Task: estimate the r2SCAN-L result for trigonal SrBeSbH in P3m1.
Answer: V/N 19.1 Å^3/atom

Q: What does HSE06 give for HfZrMoCu in F-43m?
A: The bulk elastic modulus is 147 GPa.

Q: What does PET-OMat-S (machine-learned potential) give for tetragonal KAgC<sub>2</sub> in P4/mmm (biaxially strained by -2.25% in the (110) plane, cell otherwise fixed)?
A: The lowest zone-centre optic mode frequency (negative when imaginary) is 64.45 cm^-1.

Q: What does r2SCAN give for Ta5Ru in Cmmm?
A: The theoretical bandgap is 0.00 eV.

Q: What does r2SCAN+rVV10 give for hexagonal CaCuB in P-6m2?
A: The density of states N(E) averaged over approximately E<sub>F</sub> ± 0.2 eV is 0.685 states/eV per atom.

Q: What does r2SCAN give for cubic LiZrPtGa in F-43m (ε<sub>biax</sub> = +4.5% in the (001) plane)?
A: The theoretical bandgap is 1.37 eV.

Q: What does MACE-MPA-0 (machine-learned potential) give for tetragonal TiVAs in P4/nmm?
A: The ΔH<sub>f</sub> is -0.39 eV per atom.

Task: estimate the PBEsol0 result for cubic Ba<sub>2</sub>PSbO<sub>6</sub> in Fm-3m.
Answer: theoretical bandgap 3.37 eV

Q: What does HISS+SOC give for orthorhombic Rh<sub>4</sub>AgLi in Pmmm?
A: The density of states N(E) averaged over approximately E<sub>F</sub> ± 0.2 eV is 0.532 states/eV per atom.

Q: What does AM05 give for trigonal Sc<sub>5</sub>YO<sub>9</sub> in P3m1?
A: The theoretical bandgap is 3.25 eV.

Q: What does HSE06 give for MgCdHgZnS4 in Pm?
A: The theoretical density is 4.709 g/cm3, the average nearest-neighbour interatomic distance is 2.429 angstrom, the unit cell dimension a is 5.724 angstrom, the lattice constant b is 4.041 angstrom, the unit cell dimension c is 8.093 angstrom and the β angle of the conventional unit cell is 90.00 deg.

Q: What does HSE06 give for tetragonal TiNbPd<sub>2</sub> in P4/mmm?
A: The lowest zone-centre optic mode frequency (negative when imaginary) is 97.78 cm^-1.

Task: estimate the SevenNet-l3i5 (machine-learned potential) result for ScRuSi in P-62m.
Answer: ΔH<sub>f</sub> -0.94 eV per atom

Task: estimate the PET-MAD-S 1.6 (machine-learned potential) result for BaAlSiN3 in P21 (remark: without LO-TO splitting).
Answer: highest phonon wavenumber at q = 0 (without LO–TO splitting) 944 cm^-1

Q: What does rVV10 give for Pd2Sn2SeS5 in Cm?
A: The V/N is 24.6 Å^3/atom.

Q: What does PBEsol give for tetragonal MgLi<sub>2</sub>SiTe<sub>4</sub> in I-42m?
A: The Hill-averaged shear modulus G<sub>H</sub> is 10.03 GPa, the Hill Young's modulus E<sub>H</sub> is 26.96 GPa, the C<sub>11</sub> is 41.54 GPa, the C<sub>12</sub> is 28.52 GPa and the C<sub>13</sub> is 22.58 GPa.